DFT results

At the DFT (PBEsol) level, Fe substituting for Sn in Sc2TiSnN (P4/mmm) (12.5% Fe) (remark: doubtful) shows a net spin moment of the cell of 0.206 μB.

At the DFT (r2SCAN) level, SrNiCuSi (P-6m2, #187) shows a volume of 18.9 Å³ per atom.

At the DFT (PBEsol) level, LiPdH(110) surface (P4/mmm, #123) (21.4 Å slab) shows a calculated band gap of 0.00 eV.

According to HISS, Ba2ThS6(100) surface (P42/nmc, #137) (5.5 Å slab) (remark: doubtful: it includes the strain energy of another functional's geometry) has a surface energy of 0.44 J/m².

According to DFT (PBEsol), Pb substituting for Ti (PbTi) in B11 TiAg (P4/nmm, #129) (1 of 16 replaced) has a substitution energy of 0.75 eV.

At the PET-OMat-S (machine-learned potential) level, a sheet of NbSn2PtS8 (P2/m) (1 layer) (remark: doubtful: it includes the strain energy of another functional's geometry) shows an energy of formation of -0.47 eV per atom.

According to DFT (r2SCAN), LiAgF2 (P4/mmm) has a volume of 13.0 Å³ per atom.

At the DFT (PBEsol) level, neutral Te on the Zn site (TeZn) (next to 3 Se and 1 Te) in ordered ZnSe0.5Te0.5 (P3m1, #156) (36-atom host supercell, chemical potentials taken from the elemental phases) shows a defect formation energy of 3.09 eV.

According to DFT (PBEsol), Zr5Te4 (I4/m, #87) has an energy of formation of -0.92 eV per atom.

At the DFT (r2SCAN) level, a neutral H interstitial (H_i) in YPt3Ni2 (P6/mmm, #191) (36-atom host supercell, chemical potentials taken from the elemental phases) shows a defect formation energy of 0.56 eV.

At the DFT (r2SCAN) level, Pd substituting for Ir (PdIr) in IrRhZnGa (F-43m, #216) (with 25% palladium) shows a lattice constant a of 6.004 Å, a mean distance from the doped site to its 8 nearest neighbours of 2.616 Å and a change in volume per atom of 0.337 %.

At the hybrid DFT (HSE06) level, In2Te(100) surface (C2/m, #12) (12.5 Å slab) shows a calculated band gap of 0.00 eV.